DFT results

r²SCAN predicts that the (101) surface of Ta5Rh4Pt (P4/mmm) (11.2 Å film) has a surface energy σ of 2.74 J/m^2.
r2SCAN+SOC gives the (110) facet of AuZn$_2$Zr (Fm$\bar{3}$m, No. 225) (9.0 Å thin film) a surface energy σ of 1.13 J/m^2.
r²SCAN gives the (010) surface of Ir2Sn3 (C2/c) (9.0 Å film) a surface energy σ of 1.09 J/m^2.
PET-MAD-S 1.6 (machine-learned potential) gives the (11$\bar{2}$0) facet of B$_3$V (R$\bar{3}$m, No. 166) (4.4 Å thin film) a surface energy σ of 3.09 J/m^2.
HSE gives the (11-20) surface of CsSrBiBr6 (P312) (7.6 Å film) (remark: doubtful: it includes the strain energy of another functional's geometry) a surface energy σ of 0.13 J/m^2.
MACE-MPA-0 (machine-learned potential) predicts that the (001) surface of MgY6Ru5 (Immm) (7.2 Å film) has a surface energy σ of 1.30 J/m^2.
HSE12s gives the (001) facet of In$_2$PdSc (Cmcm, No. 63) (7.3 Å thin film) (remark: doubtful: it includes the strain energy of another functional's geometry) a surface energy σ of 1.35 J/m^2.
r2SCAN+D3(BJ)-ATM predicts that the (110) surface of K2VBr6 (C2/m) (11.7 Å film) has a surface energy σ of 0.14 J/m^2.
SOGGA gives the (100) facet of Ni$_4$Ta$_3$ (I4/mmm, No. 139) (7.8 Å thin film) (remark: doubtful: it includes the strain energy of another functional's geometry) a surface energy σ of 3.29 J/m^2.
optB86b-vdW predicts that the (100) facet of layered antiperovskite I$_2$Na$_4$O (11.6 Å thin film) (remark: doubtful: it includes the strain energy of another functional's geometry) has a surface energy σ of 0.37 J/m^2.
HSE gives the (10$\bar{1}$0) facet of Fe$_3$La$_2$ (P$\bar{3}$m1, No. 164) (3.5 Å thin film) (remark: doubtful: it includes the strain energy of another functional's geometry) a surface energy σ of 1.06 J/m^2.
r2SCAN+D3(BJ)-ATM predicts that the (100) facet of Ag$_3$CuIn (Pnma, No. 62) (7.0 Å thin film) (remark: doubtful: it includes the strain energy of another functional's geometry) has a surface energy σ of 1.28 J/m^2.
AM05 predicts that the (100) surface of Ag8Al (I4/mmm) (17.1 Å film) (remark: doubtful: it includes the strain energy of another functional's geometry) has a surface energy σ of 1.26 J/m^2.
HISS gives the (100) facet of B$_2$CLu (Pbam, No. 55) (13.3 Å thin film) (remark: doubtful: it includes the strain energy of another functional's geometry) a surface energy σ of 2.93 J/m^2.
r²SCAN predicts that the (001) facet of BaGeIr (P2$_1$3, No. 198) (10.1 Å thin film) has a surface energy σ of 0.82 J/m^2.
DFT-LDA gives the (100) surface of Nb2S (P4/nmm) (5.0 Å film) (remark: doubtful: it includes the strain energy of another functional's geometry) a surface energy σ of 2.12 J/m^2.
HSE gives the (11-20) surface of MgHg2ZnS4 (R3m) (8.0 Å film) a surface energy σ of 0.31 J/m^2.
r2SCAN+D3(BJ) gives the (110) facet of MnP-type iridium monosilicide (7.0 Å thin film) (remark: doubtful: it includes the strain energy of another functional's geometry) a surface energy σ of 2.64 J/m^2.
r²SCAN predicts that the (010) surface of Y3CoTe (P21/m) (3.9 Å film) (remark: doubtful: it includes the strain energy of another functional's geometry) has a surface energy σ of 1.05 J/m^2.
DFT-LDA predicts that the (100) facet of Cd$_2$MgSe$_3$ (C2/m, No. 12) (11.8 Å thin film) (remark: doubtful: it includes the strain energy of another functional's geometry) has a surface energy σ of 0.70 J/m^2.
r²SCAN predicts that the (100) facet of Al$_2$Ni$_3$ (Fdd2, No. 43) (6.3 Å thin film) (remark: doubtful: the cells may differ in a second way, such as a distortion that only some of them made, so their differences needn't come from the stated change) has a surface energy σ of 2.04 J/m^2.
HSE predicts that the (110) facet of AlCuHfIr (F$\bar{4}$3m, No. 216) (4.4 Å thin film) (remark: doubtful: it includes the strain energy of another functional's geometry) has a surface energy σ of 1.77 J/m^2.
HSE gives the (001) facet of Ag$_6$Au$_5$Cu (Immm, No. 71) (18.1 Å thin film) (remark: doubtful: it includes the strain energy of another functional's geometry) a surface energy σ of 0.86 J/m^2.
r²SCAN gives the (100) facet of As$_2$Ni$_8$Sn (P$\bar{1}$, No. 2) (8.2 Å thin film) a surface energy σ of 1.40 J/m^2.